Simulation summary

| Compound | Space group | Case | Method | Result |
|---|---|---|---|---|
| WNb2TaC4 | Pmm2 | +1.5% biaxial strain in the (001) plane | DFT-PBE | DOS within ~0.2 eV of E_F 0.652 states/eV per atom |
| GeSnO2 | P4mm | - | r²SCAN+rVV10 | E_f -1.26 eV per atom |